- Pt2Si3 (space group #194): DFT-r2SCAN mass density 9.91 g cm⁻³, energy above the convex hull of competing phases 17 meV per atom, atomization energy per atom 5.61 eV per atom, total DOS at the Fermi energy 0.24 per eV per atom
- NiGa16Sn7O40 (space group P1): r²SCANh mass density 5.87 g cm⁻³
- Ba2Nb7O8Se2 (space group I4/mmm): DFT-r2SCAN mass density 6.71 g cm⁻³, energy above the convex hull of competing phases 16 meV per atom, atomization energy per atom 6.40 eV per atom, total DOS at the Fermi energy 0.16 per eV per atom
- Fe7B2 (space group Cmmm): DFT-r2SCAN mass density 7.50 g cm⁻³, atomization energy per atom 5.15 eV per atom, total DOS at the Fermi energy 0.43 per eV per atom
- LiAlSi2N4 (space group I-4): DFT-r2SCAN mass density 3.16 g cm⁻³, energy above the convex hull of competing phases 35 meV per atom, atomization energy per atom 5.57 eV per atom
- Sc2CI2 (space group #165): r²SCAN+rVV10 mass density 5.00 g cm⁻³, energy above the convex hull of competing phases 30 meV per atom, atomization energy per atom 4.91 eV per atom
- ZrTi8Si15O48 (space group P1): r²SCANh mass density 3.26 g cm⁻³, energy above the convex hull of competing phases 52 meV per atom
- NiAsTe (space group #198): DFT-r2SCAN mass density 7.72 g cm⁻³, energy above the convex hull of competing phases 60 meV per atom, atomization energy per atom 3.45 eV per atom, total DOS at the Fermi energy 0.48 per eV per atom
- Ti2GeSi3 (space group #38): DFT-r2SCAN mass density 4.77 g cm⁻³, energy above the convex hull of competing phases 38 meV per atom, atomization energy per atom 5.04 eV per atom, total DOS at the Fermi energy 0.22 per eV per atom
- CrTi23O48 (space group #1): r²SCAN+U mass density 3.72 g cm⁻³, energy above the convex hull of competing phases 17 meV per atom
- Li4Ca3Si2N6 (space group C2/m): DFT-r2SCAN mass density 2.86 g cm⁻³, energy above the convex hull of competing phases 8 meV per atom, atomization energy per atom 4.53 eV per atom
- HgSn13Se26 (space group #2): r²SCAN+rVV10 mass density 5.86 g cm⁻³, energy above the convex hull of competing phases 24 meV per atom, atomization energy per atom 3.31 eV per atom, total DOS at the Fermi energy 0.14 per eV per atom
- Mn2GaB2 (space group #65): DFT-r2SCAN mass density 6.72 g cm⁻³, energy above the convex hull of competing phases 89 meV per atom, atomization energy per atom 4.62 eV per atom, total DOS at the Fermi energy 0.29 per eV per atom
- La3Mg2Si3 (space group P63/mcm): r²SCAN+rVV10 mass density 4.38 g cm⁻³, energy above the convex hull of competing phases 167 meV per atom, atomization energy per atom 4.36 eV per atom, total DOS at the Fermi energy 0.38 per eV per atom
- Ba13Au14Bi14 (space group #164): DFT-r2SCAN mass density 9.19 g cm⁻³, energy above the convex hull of competing phases 19 meV per atom, atomization energy per atom 3.46 eV per atom, total DOS at the Fermi energy 0.13 per eV per atom
- BiNb2S4 (space group #12): r²SCAN+rVV10 mass density 5.67 g cm⁻³, energy above the convex hull of competing phases 8 meV per atom, atomization energy per atom 5.16 eV per atom, total DOS at the Fermi energy 0.48 per eV per atom